{"formula": "tetragonal Ru₂SrGeP", "sg": "I4mm, #107", "xc": "r2SCAN+D3(BJ)-ATM", "formation energy [eV/atom]": -0.82}
{"formula": "Li2H6PtO6", "sg": "P-3", "xc": "LDA", "remark": "doubtful: it includes the strain energy of another functional's geometry", "formation energy [eV/atom]": -1.44}
{"formula": "tetragonal ordered Ta₀.₂₅Nb₀.₇₅Ni", "sg": "I4mm, #107", "xc": "LDA", "remark": "doubtful: it includes the strain energy of another functional's geometry", "formation energy [eV/atom]": -0.16}
{"formula": "cubic PdMoHf₂", "sg": "Fm3̄m, #225", "xc": "HSE06", "remark": "doubtful: it includes the strain energy of another functional's geometry", "formation energy [eV/atom]": -0.43}
{"formula": "triclinic InSrBF₆", "sg": "P1, #1", "case": "2D form, layer number N = 1", "xc": "r2SCAN+rVV10", "formation energy [eV/atom]": -3.14}
{"formula": "tetragonal Al₆AuLa", "sg": "P4/mmm, #123", "xc": "PET-OMAD-S (machine-learned potential)", "formation energy [eV/atom]": -0.30}
{"formula": "tetragonal WAg₂Se₄", "sg": "I4̄2m, #121", "case": "2D form, layer number N = 1", "xc": "r2SCAN+rVV10", "formation energy [eV/atom]": -0.13}
{"formula": "Ba4SnP", "sg": "P4/mmm", "xc": "r2SCAN+SOC", "remark": "doubtful: it includes the strain energy of another functional's geometry", "formation energy [eV/atom]": -0.86}
{"formula": "trigonal Hg₅CdTe₆", "sg": "P31m, #157", "xc": "PBEsol", "formation energy [eV/atom]": -0.17}
{"formula": "monoclinic RhSrO₄", "sg": "C2/c, #15", "xc": "r2SCAN", "formation energy [eV/atom]": -1.49}
{"formula": "ZrMn6AlIn5", "sg": "P-6m2", "xc": "r2SCAN", "formation energy [eV/atom]": -0.13}
{"formula": "monoclinic ordered Ba₀.₇₅Sr₀.₂₅", "sg": "C2/m, #12", "xc": "vdW-DF", "remark": "doubtful: it includes the strain energy of another functional's geometry", "formation energy [eV/atom]": 0.16}
{"formula": "Ta4SnC2P", "sg": "P-6m2", "xc": "PBEsol", "formation energy [eV/atom]": -0.66}
{"formula": "monoclinic ordered Co₂AlSi₁.₅Ge₀.₅", "sg": "Cm, #8", "xc": "PBEsol", "formation energy [eV/atom]": -0.55}
{"formula": "Fe4Pt3Cu2", "sg": "C2/m", "xc": "r2SCAN", "remark": "doubtful: it includes the strain energy of another functional's geometry", "formation energy [eV/atom]": -0.17}
{"formula": "MnCoNiSe3", "sg": "P21/m", "xc": "r2SCAN", "remark": "doubtful: it includes the strain energy of another functional's geometry", "formation energy [eV/atom]": -0.40}
{"formula": "Au2Zn2In", "sg": "P4/mbm", "xc": "SG4", "remark": "doubtful: it includes the strain energy of another functional's geometry", "formation energy [eV/atom]": -0.14}
{"formula": "tetragonal Pt₃Rh₅", "sg": "P4/mmm, #123", "xc": "vdW-DF3-opt1", "remark": "doubtful: it includes the strain energy of another functional's geometry", "formation energy [eV/atom]": -0.01}
{"formula": "Ge6SnTe8", "sg": "R-3", "xc": "N12", "remark": "doubtful: it includes the strain energy of another functional's geometry", "formation energy [eV/atom]": -0.04}
{"formula": "tetragonal Mg₃Si₂", "sg": "P4/mbm, #127", "xc": "TM", "formation energy [eV/atom]": -0.10}
{"formula": "monoclinic ordered Hf₂.₅Zr₀.₅O", "sg": "C2, #5", "xc": "MACE-MPA-0 (machine-learned potential)", "formation energy [eV/atom]": -1.44}
{"formula": "monoclinic Pb₂RuNaO₆", "sg": "P2₁/c, #14", "xc": "r2SCAN", "formation energy [eV/atom]": -1.25}
{"formula": "MgY6Ru5", "sg": "Immm", "xc": "MACE-MPA-0 (machine-learned potential)", "formation energy [eV/atom]": -0.28}
{"formula": "MgHgZn4Te6", "sg": "P3m1", "xc": "r2SCAN+SOC", "formation energy [eV/atom]": -0.56}